Relaxed structures from a DFT study of Mo on Ga's site in Ga3AlAs4 (P-43m)

They can include metastable forms and reference structures, such as a clean host or a free molecule. Learned potentials proposed many of the starting structures, and made any amorphous part.

A periodic cell (Al6As24Ga17Mo, charge -1), relaxed in DD-RSH-CAM with forces of up to 0.12 eV/Å left:
48
Lattice="-5.6712 -5.6712 5.6712 -5.6712 5.6712 5.6712 -5.6712 0 -11.3425" pbc="T T T"
Ga -8.5 0.007 -8.499
As -9.931 -1.387 -7.079
As -7.076 1.443 -7.114
Al -11.31 -5.63 -5.679
Ga -8.519 -2.845 -5.705
Al -5.695 0.011 -5.697
Ga -8.529 2.828 -5.706
As -7.083 -1.411 -4.273
As -9.915 1.415 -4.255
As -9.909 -4.239 -4.245
As -12.717 -1.404 -4.249
Ga -2.851 0.005 -2.878
Ga -11.356 2.843 -2.881
Mo -11.315 -2.82 -2.836
Ga -5.675 -2.821 -2.833
Ga -8.478 0.001 -2.805
As -9.924 -1.41 -1.421
As -4.242 -1.405 -1.412
As -12.747 1.426 -1.445
As -7.06 1.439 -1.417
As -9.935 4.262 -1.427
Ga -8.497 -2.817 -0.006
Al -11.328 0.018 -0.024
Al -5.658 0.014 -0.006
Ga -8.503 2.848 -0.009
As -9.931 -4.251 1.383
As -12.742 -1.414 1.382
As -7.059 -1.411 1.416
As -1.398 -1.375 1.39
As -9.939 1.441 1.403
As -4.246 1.419 1.404
As -7.058 4.264 1.403
Ga -11.33 -2.826 2.818
Ga -14.15 -0.007 2.833
Ga -8.526 0.003 2.792
Ga -5.651 -2.829 2.873
Ga -5.644 2.837 2.85
As -7.097 -4.258 4.247
As -9.91 -1.412 4.248
As -7.09 1.422 4.232
As -12.742 1.417 4.263
Ga -8.472 -2.816 5.697
Al -11.321 0.014 5.659
Al -5.68 0.031 5.669
Ga -8.476 2.844 5.688
As -9.93 1.441 7.083
Ga -8.502 0.007 8.477
As -9.928 -1.387 9.917

A periodic cell (Al6As24Ga17Mo, charge -2, atomic moments summing to 0.6 μB), relaxed in DD-RSH-CAM:
48
Lattice="-5.6712 -5.6712 5.6712 -5.6712 5.6712 5.6712 -5.6712 0 -11.3425" pbc="T T T"
Ga -8.507 -0.002 -8.494
As -9.935 -1.405 -7.075
As -7.122 1.402 -7.058
Ga -8.513 -2.852 -5.711
Al -5.701 -0.02 -5.683
Ga -8.528 2.824 -5.696
Al -11.355 -0.02 -5.634
As -9.88 -4.244 -4.279
As -7.09 -1.43 -4.262
As -4.258 1.405 -4.29
As -12.687 -1.469 -4.21
As -9.921 1.405 -4.248
Ga -2.852 0 -2.876
Ga -11.357 2.827 -2.878
Mo -11.338 -2.945 -2.826
Ga -8.489 -0.009 -2.793
As -9.941 -1.476 -1.477
As -12.735 1.41 -1.45
As -4.243 -1.423 -1.413
As -7.053 1.431 -1.415
As -9.93 4.253 -1.432
Al -11.311 -0.037 -0.068
Ga -8.499 -2.824 -0.02
Al -16.969 0.024 -0.01
Al -5.659 -0.001 -0.003
Ga -8.501 2.838 -0.01
As -12.737 -1.423 1.38
As -7.065 -1.425 1.416
As -1.398 -1.385 1.395
As -9.944 1.412 1.387
As -4.255 1.405 1.408
As -7.06 4.252 1.403
Ga -11.331 -2.834 2.815
Ga -14.148 -0.005 2.821
Ga -8.519 0.006 2.794
Ga -11.343 2.832 2.83
Ga -5.65 -2.838 2.872
Ga -5.645 2.832 2.858
As -7.096 -4.274 4.247
As -9.9 -1.427 4.244
As -7.074 1.4 4.248
As -12.727 1.395 4.268
Ga -8.466 -2.822 5.707
Al -11.309 -0.005 5.66
Ga -8.474 2.833 5.69
As -9.923 1.425 7.089
Ga -8.476 -0.018 8.468
As -9.919 -1.403 9.917

A periodic cell (Al6As24Ga17Mo, charge +3), relaxed in DD-RSH-CAM:
48
Lattice="-5.6712 -5.6712 5.6712 -5.6712 5.6712 5.6712 -5.6712 0 -11.3425" pbc="T T T"
As -7.019 1.482 -7.087
Ga -8.473 -2.784 -5.755
Al -11.294 0.027 -5.698
Al -5.588 -0.048 -5.634
Ga -8.609 2.928 -5.625
As -7.079 -1.429 -4.271
As -10 -4.202 -4.208
As -12.712 -1.476 -4.247
As -9.918 1.392 -4.249
As -12.751 4.255 -4.249
Ga -2.857 -0.016 -2.871
Ga -8.406 0.058 -2.868
Ga -11.357 2.831 -2.864
Mo -11.343 -2.816 -2.823
Ga -14.195 0.007 -2.81
Ga -5.678 2.83 -2.823
As -9.956 -1.407 -1.455
As -4.234 -1.433 -1.412
As -12.752 1.397 -1.422
As -7.049 1.404 -1.371
As -9.932 4.226 -1.428
Ga -8.484 -2.859 0.017
Al -11.39 0.023 0.043
Al -5.639 -0.039 0.012
Al -0.09 -0.007 -0.031
Ga -8.495 2.83 0.005
As -9.936 -4.234 1.413
As -12.769 -1.412 1.426
As -7.073 -1.422 1.416
As -9.921 1.41 1.398
As -4.25 1.423 1.425
As -7.077 4.232 1.431
Ga -5.644 -2.847 2.846
Ga -8.518 -0.007 2.8
Ga -2.831 -0.005 2.8
Ga -11.327 2.827 2.835
Ga -14.146 -0.02 2.916
Ga -5.662 2.818 2.871
As -7.1 -4.246 4.228
As -9.948 -1.378 4.239
As -4.254 -1.396 4.249
As -12.738 1.424 4.267
As -7.098 1.387 4.267
Ga -8.584 -2.872 5.576
Al -11.356 -0.019 5.697
Ga -8.489 2.822 5.69
As -9.917 1.394 7.082
As -9.958 -1.378 9.93

A periodic cell (Al6As24Ga17Mo, charge -3, atomic moments summing to 3.4 μB), relaxed in DD-RSH-CAM:
48
Lattice="-5.6712 -5.6712 5.6712 -5.6712 5.6712 5.6712 -5.6712 0 -11.3425" pbc="T T T"
Ga -8.504 0 -8.485
As -9.937 -1.421 -7.072
As -7.121 1.352 -7.039
Ga -8.522 -2.867 -5.695
Al -5.707 -0.037 -5.677
Ga -8.521 2.802 -5.712
As -9.858 -4.324 -4.312
As -9.927 1.403 -4.254
As -4.264 1.39 -4.293
As -7.092 -1.449 -4.242
Mo -11.335 -2.857 -2.85
Ga -2.855 -0.011 -2.878
Ga -11.357 2.818 -2.879
Ga -5.671 -2.837 -2.826
Ga -8.482 -0.001 -2.79
As -9.864 -1.389 -1.369
As -4.242 -1.416 -1.407
As -12.731 1.414 -1.436
As -7.038 1.433 -1.408
As -9.931 4.251 -1.435
Ga -8.495 -2.824 -0.004
Al -16.961 0 -0.019
Al -11.307 -0.016 -0.023
Al -5.656 -0.018 0.002
Ga -8.507 2.841 -0.012
As -12.734 -1.447 1.378
As -7.047 -1.426 1.439
As -1.397 -1.39 1.398
As -9.937 1.424 1.41
As -4.241 1.399 1.406
As -7.065 4.258 1.399
Ga -11.327 -2.833 2.807
Ga -14.141 -0.012 2.82
Ga -8.521 -0.009 2.794
Ga -5.645 2.831 2.837
Ga -5.652 -2.84 2.886
As -9.922 -1.426 4.232
As -7.081 1.418 4.224
As -7.086 -4.293 4.253
As -12.74 1.392 4.267
Ga -8.468 -2.828 5.693
Al -11.319 -0.017 5.656
Al -5.691 0.012 5.666
Ga -8.471 2.834 5.693
As -7.109 -1.367 7.025
As -9.942 1.432 7.085
Ga -8.488 0.003 8.473
As -9.913 -1.428 9.893

A periodic cell (Al6As24Ga17Mo, charge +2, atomic moments summing to 1.1 μB), relaxed in DD-RSH-CAM with forces of up to 0.16 eV/Å left:
48
Lattice="-5.6712 -5.6712 5.6712 -5.6712 5.6712 5.6712 -5.6712 0 -11.3425" pbc="T T T"
As -7.002 1.394 -7.096
Ga -8.502 -2.817 -5.722
Al -11.3 0.031 -5.707
Ga -8.537 2.853 -5.676
Al -5.603 -0.049 -5.641
As -12.707 -1.42 -4.27
As -7.083 -1.436 -4.267
As -9.898 1.383 -4.257
As -12.75 4.261 -4.261
As -9.983 -4.277 -4.229
Ga -2.85 -0.01 -2.874
Ga -11.35 2.83 -2.877
Mo -11.336 -2.822 -2.838
Ga -14.182 0.002 -2.819
Ga -8.444 0.007 -2.833
Ga -5.673 2.829 -2.833
As -15.597 -1.403 -1.411
As -9.964 -1.397 -1.42
As -4.236 -1.426 -1.416
As -12.75 1.405 -1.42
As -7.06 1.404 -1.392
As -9.926 4.227 -1.43
Ga -8.484 -2.856 0.008
Al -11.377 0.026 0.039
Al -5.639 -0.02 -0.001
Al -0.053 -0.01 -0.036
Ga -8.495 2.831 0
As -9.927 -4.242 1.408
As -12.759 -1.422 1.412
As -7.066 -1.416 1.407
As -9.925 1.419 1.403
As -4.248 1.42 1.418
As -7.067 4.24 1.417
Ga -5.645 -2.841 2.848
Ga -8.515 -0.003 2.796
Ga -2.829 -0.002 2.81
Ga -11.333 2.831 2.838
Ga -14.145 -0.018 2.893
Ga -5.652 2.829 2.862
As -7.092 -4.252 4.229
As -9.935 -1.388 4.241
As -4.251 -1.403 4.252
As -12.732 1.413 4.264
As -7.087 1.401 4.251
Ga -8.544 -2.856 5.612
Al -11.336 -0.009 5.689
Ga -8.485 2.827 5.684
As -9.909 1.404 7.087

A periodic cell (Al6As24Ga17Mo, charge -1, atomic moments summing to 1.6 μB), relaxed in DD-RSH-CAM:
48
Lattice="-5.6712 -5.6712 5.6712 -5.6712 5.6712 5.6712 -5.6712 0 -11.3425" pbc="T T T"
As -7.074 -1.376 -9.937
Ga -8.508 0.007 -8.49
As -7.157 1.406 -7
Al -11.328 -5.634 -5.681
Ga -8.507 -2.836 -5.73
Al -5.693 -0.008 -5.661
Ga -8.554 2.843 -5.667
Al -11.353 0.002 -5.646
As -9.858 -4.244 -4.313
As -7.101 -1.423 -4.257
As -4.263 1.417 -4.274
As -12.694 -1.441 -4.221
As -9.935 1.411 -4.237
Ga -2.859 0 -2.868
Ga -11.358 2.837 -2.87
Mo -11.347 -2.965 -2.821
Ga -5.678 -2.835 -2.838
Ga -8.496 -0.005 -2.791
As -9.96 -1.447 -1.443
As -4.255 -1.417 -1.408
As -12.738 1.421 -1.446
As -7.066 1.428 -1.411
As -9.94 4.266 -1.421
Ga -8.507 -2.822 -0.008
Al -11.343 -0.014 -0.034
Al -5.665 0.007 0.005
Ga -8.503 2.841 -0.006
As -12.75 -1.418 1.402
As -7.073 -1.418 1.418
As -9.944 1.419 1.393
As -4.255 1.416 1.418
As -7.069 4.255 1.416
Ga -11.336 -2.83 2.829
Ga -14.15 0.001 2.841
Ga -8.527 0.003 2.801
Ga -5.655 -2.833 2.871
Ga -5.652 2.835 2.867
As -7.104 -4.26 4.248
As -9.912 -1.415 4.261
As -4.271 -1.393 4.262
As -12.739 1.411 4.274
As -7.092 1.408 4.257
Ga -8.473 -2.82 5.707
Al -11.326 0.003 5.673
Ga -8.483 2.842 5.697
As -9.927 1.427 7.096
Ga -8.487 -0.006 8.483
As -9.931 -1.389 9.926

A periodic cell (Al6As24Ga17Mo, charge -2, atomic moments summing to 2.8 μB), relaxed in DD-RSH-CAM with forces of up to 0.13 eV/Å left:
48
Lattice="-5.6712 -5.6712 5.6712 -5.6712 5.6712 5.6712 -5.6712 0 -11.3425" pbc="T T T"
As -7.057 -1.367 -9.944
Ga -8.5 0.017 -8.501
As -9.921 -1.399 -7.086
As -7.123 1.435 -7.047
Al -11.306 -5.608 -5.673
Ga -8.498 -2.848 -5.725
Al -5.689 0.019 -5.682
Ga -8.539 2.822 -5.687
As -9.863 -4.215 -4.296
As -7.077 -1.42 -4.269
As -4.258 1.414 -4.273
As -9.94 1.41 -4.244
Ga -2.846 -0.006 -2.878
Ga -11.356 2.839 -2.871
Mo -11.336 -2.778 -2.838
Ga -5.666 -2.823 -2.836
Ga -8.483 0.004 -2.807
As -15.598 -1.391 -1.41
As -4.24 -1.399 -1.406
As -12.723 1.408 -1.447
As -7.053 1.433 -1.411
As -9.931 4.274 -1.428
As -9.84 -1.403 -1.337
Ga -8.481 -2.832 0.02
Al -11.315 0 -0.009
Al -5.651 0.006 0.009
Ga -8.498 2.852 -0.013
As -12.754 -1.418 1.388
As -7.042 -1.407 1.436
As -9.926 1.438 1.401
As -4.24 1.427 1.397
As -7.057 4.265 1.408
Ga -11.344 -2.827 2.809
Ga -14.147 0.016 2.834
Ga -8.511 0.007 2.792
Ga -5.651 -2.829 2.876
Ga -5.637 2.843 2.856
As -7.095 -4.27 4.235
As -9.973 -1.365 4.197
As -7.074 1.421 4.246
As -12.733 1.42 4.271
Ga -8.567 -2.82 5.569
Al -11.327 0.021 5.678
Al -5.684 -0.005 5.675
Ga -8.467 2.85 5.693
As -7.158 -1.443 6.966
As -9.914 1.439 7.099
Ga -8.486 -0.015 8.478

A periodic cell (Al6As24Ga17Mo, atomic moments summing to 2.6 μB), relaxed in DD-RSH-CAM with forces of up to 0.13 eV/Å left:
48
Lattice="-5.6712 -5.6712 5.6712 -5.6712 5.6712 5.6712 -5.6712 0 -11.3425" pbc="T T T"
As -7.18 1.415 -6.991
Ga -8.505 -2.823 -5.74
Al -11.34 0.013 -5.658
Al -5.688 -0.005 -5.66
Ga -8.569 2.858 -5.649
As -9.827 -4.264 -4.337
As -7.097 -1.427 -4.262
As -4.269 1.418 -4.27
As -12.717 -1.424 -4.23
As -9.928 1.405 -4.231
Ga -2.862 -0.009 -2.872
Ga -11.355 2.836 -2.872
Mo -11.332 -2.968 -2.825
Ga -5.672 -2.832 -2.836
Ga -14.163 0.007 -2.835
Ga -8.469 0.004 -2.805
As -9.944 -1.416 -1.431
As -4.248 -1.423 -1.406
As -12.737 1.429 -1.44
As -7.062 1.429 -1.401
As -9.945 4.262 -1.418
Ga -8.512 -2.836 -0.005
Al -11.359 -0.001 -0.016
Al -5.66 -0.002 0
Ga -8.507 2.839 0
As -12.762 -1.41 1.409
As -7.079 -1.417 1.407
As -1.4 -1.384 1.401
As -9.945 1.415 1.396
As -4.259 1.418 1.418
As -7.069 4.25 1.415
Ga -11.342 -2.826 2.828
Ga -8.532 -0.009 2.801
Ga -2.834 0.004 2.831
Ga -5.658 -2.827 2.863
Ga -14.147 0 2.872
Ga -5.653 2.836 2.867
As -7.101 -4.261 4.237
As -9.915 -1.42 4.268
As -4.269 -1.389 4.256
As -12.735 1.419 4.277
As -7.094 1.399 4.252
Al -5.669 -5.64 5.651
Ga -8.476 -2.841 5.699
Al -11.328 -0.002 5.678
Ga -8.484 2.829 5.695
As -9.925 1.419 7.099
As -9.931 -1.389 9.926

A periodic cell (Al6As24Ga17Mo, atomic moments summing to 2.5 μB), relaxed in HSE06 with forces of up to 0.11 eV/Å left:
48
Lattice="-5.6712 -5.6712 5.6712 -5.6712 5.6712 5.6712 -5.6712 0 -11.3425" pbc="T T T"
As -7.079 -1.388 -9.923
As -7.2 1.425 -6.975
Ga -8.431 -2.819 -5.744
Al -11.329 -0.005 -5.668
Al -5.68 0.009 -5.655
Ga -8.581 2.854 -5.596
As -9.82 -4.233 -4.358
As -12.741 -1.429 -4.252
As -7.081 -1.42 -4.248
As -9.959 1.406 -4.21
Mo -11.356 -2.965 -2.838
Ga -5.672 -2.837 -2.828
Ga -8.503 -0.007 -2.833
Ga -2.831 0 -2.836
Ga -11.343 2.853 -2.832
As -12.724 1.399 -1.456
As -9.944 -1.432 -1.431
As -4.254 -1.412 -1.416
As -7.088 1.424 -1.425
As -9.928 4.286 -1.423
Ga -8.5 -2.833 0.002
Al -11.341 -0.003 -0.001
Al -5.673 0.006 -0.007
Ga -8.512 2.845 -0.01
As -9.918 -4.252 1.418
As -12.743 -1.428 1.419
As -7.085 -1.408 1.417
As -9.924 1.424 1.415
As -4.254 1.409 1.411
As -7.088 4.248 1.418
Ga -11.324 -2.832 2.842
Ga -5.671 -2.843 2.827
Ga -14.158 0.004 2.82
Ga -8.498 0.013 2.835
Ga -2.849 0 2.846
Ga -5.667 2.829 2.831
As -7.092 -4.247 4.252
As -9.914 -1.396 4.258
As -4.262 -1.431 4.253
As -12.756 1.412 4.261
As -7.081 1.42 4.265
As -4.264 4.25 4.256
Al -5.663 -5.655 5.658
Ga -8.512 -2.837 5.669
Al -11.342 0.001 5.68
Ga -8.499 2.849 5.675
As -9.913 1.416 7.082
Ga -8.507 -0.013 8.505
